Simulation summary

| Crystal | Space group | Case | Theory | Remark | Result | lab value |
|---|---|---|---|---|---|---|
| beta-gallium(III) selenide | Cc, no. 9 | neutral Ga vacancy (VGa) (site 1 of 2), 30-atom cell | PBEsol | doubtful: the moment doesn't fit the electron count, so bands are partly filled on this k-mesh | theoretical largest gap near E$_F$ 1.040 eV; theoretical E$_{gap}$ (HOMO-LUMO) 0.000 eV | undoped Ga2Se3 (β, Cc): band gap = 1.98 eV (300 K, indirect, optical absorption) |
| InAl2GaPAs3 | Pm | - | PET-OMAD-S (machine-learned potential) | - | maximum zone-centre phonon frequency ω$_{max}$ of the modelled cell 397.7 cm-1; mixing energy relative to InGa$_3$PAs$_3$ and InAl$_3$PAs$_3$ in the Pm structure 0.675 meV per atom | - |
| HfNb$_2$TiC$_4$ (010) surface | C2/m, no. 12 | 4.7 Å film | r²SCAN | - | electron work function 3.8 eV | - |
| Pt$_2$BiP$_3$ | P2$_1$, no. 4 | - | PET-OMat-S (machine-learned potential) | - | bulk modulus B$_0$ 139 GPa | - |
| CsCl-type CoSi | Pm-3m | (110) surface, 11.8 Å film | PBE | - | surface formation energy 0.9 J/m2 | - |
| MnFe (110) surface | Pm$\bar{3}$m, no. 221 | 7.8 Å film | MACE-MPA-0 (machine-learned potential) | - | surface formation energy 2.4 J/m2 | - |
| MgCoGeO$_4$ | Imma, no. 74 | neutral Mg on the Co site (MgCo), 28-atom cell, from the pure elements | PBEsol | - | ΔE$_f$ -4.5 eV | - |
| In$_2$GaPAs$_2$ (11$\bar{2}$0) surface | P3m1, no. 156 | 8.4 Å film | HSE06 | - | E$_{vac}$ − E$_{VBM}$ 5.5 eV | - |